Calculated properties

## amorphous InGaZnO4 (cooled at 270 K/ps), Zn atom (bonded to 3 O; to 4 O without the defect; 1.69 Å from the defect) at an O vacancy (charge 0; the missing O was bonded to 2 In and 1 Zn; nearest metals Zn at 1.7 Å, In at 1.9 Å, In at 2.4 Å, Zn at 2.9 Å and Zn at 3.1 Å)
HSE06 on r2SCAN geometries results
remark: such values missed their lab check; a learned potential made the glass
quadrupole coupling C_Q of ⁶⁷Zn: -13.4 MHz